Ag2CuSn (P-6m2, #187), cell parameters taken from Pd2CuSn by RPBE => DOS within ~0.2 eV of EF 0.432 states/eV per atom
WReSnSe6 (Cm, #8), +2% (001) biaxial strain by DFT (LDA) => DOS within ~0.2 eV of EF 0.361 states/eV per atom
TiMoAl4 (F222, #22) by vdW-DF2 => DOS within ~0.2 eV of EF 1.123 states/eV per atom, spin polarisation in the vicinity of the Fermi level 0.34 %, largest on-site spin moment 0.149 μ_B
Sn7Si (P-43m) by DFT (LDA) (remark: doubtful) => DOS within ~0.2 eV of EF 0.048 states/eV per atom
HfZr3N4 (R-3m), -0.75% uniaxial strain along [0001] by DFT-PBEsol => DOS within ~0.2 eV of EF 0.298 states/eV per atom, longitudinal stress in uniaxial tension (+) or compression (−) -2.558 GPa
RuPd2Ni3Si3 (Amm2, #38) by DFT-PBE => DOS within ~0.2 eV of EF 0.466 states/eV per atom
YGa3 (Pm-3m, #221) by DFT-PBEsol => DOS within ~0.2 eV of EF 0.437 states/eV per atom, Hill-averaged shear modulus GH 43.97 GPa, Hill Young's modulus EH 110.5 GPa, elastic stiffness coefficient c11 133.2 GPa, elastic stiffness coefficient c12 47.05 GPa, elastic stiffness coefficient c44 44.56 GPa
WB4 (Immm), on the lattice of CrB4 by DFT-PBEsol => DOS within ~0.2 eV of EF 0.063 states/eV per atom